Computed values

At the DFT-HSE06 level, a Tm dopant on a Ca site (TmCa) in orthorhombic Ca3SiO (space group #62) (Wyckoff position 4c at (-0.0, 0.25, 0.04)) (remark: further charges may be stable; 4f levels left out) shows a donor level (0/+) above Ev of 0.61 eV and a donor level (0/+) below Ec of 0.00 eV.